First-principles data

Zr2CN (R-3m) by r²SCAN => logarithmic mean energy of the phonons that couple in r2SCAN 38.1 meV, London penetration depth without defects in r2SCAN 37 nm, coherence length without defects in r2SCAN 326 nm, spread of the superconducting gap over the Fermi surface in r2SCAN 31 %, product of λ and the phonons' mean square energy in r2SCAN 1087 meV²
Ru2BeSi (Fm-3m) by r²SCAN => logarithmic mean energy of the phonons that couple in r2SCAN 22.3 meV, London penetration depth without defects in r2SCAN 29 nm, coherence length without defects in r2SCAN 721 nm, spread of the superconducting gap over the Fermi surface in r2SCAN 72 %, product of λ and the phonons' mean square energy in r2SCAN 324 meV²
LiSn2As2 (R-3m) by r²SCAN => logarithmic mean energy of the phonons that couple in r2SCAN 6.8 meV, London penetration depth without defects in r2SCAN 80 nm, coherence length without defects in r2SCAN 155 nm, spread of the superconducting gap over the Fermi surface in r2SCAN 30 %, product of λ and the phonons' mean square energy in r2SCAN 96 meV²
CdSn3P8 (R-3) by r²SCAN => logarithmic mean energy of the phonons that couple in r2SCAN 18.9 meV, product of λ and the phonons' mean square energy in r2SCAN 238 meV²
ScMoC2 (P6_3/mmc) by r²SCAN => logarithmic mean energy of the phonons that couple in r2SCAN 21.9 meV, London penetration depth without defects in r2SCAN 86 nm, coherence length without defects in r2SCAN 2 nm, spread of the superconducting gap over the Fermi surface in r2SCAN 24 %, product of λ and the phonons' mean square energy in r2SCAN 3080 meV²
Zr3CdAl (Cmmm) by r²SCAN => logarithmic mean energy of the phonons that couple in r2SCAN 11.5 meV, London penetration depth without defects in r2SCAN 93 nm, coherence length without defects 47 nm, spread of the superconducting gap over the Fermi surface in r2SCAN 140 %, product of λ and the phonons' mean square energy in r2SCAN 188 meV²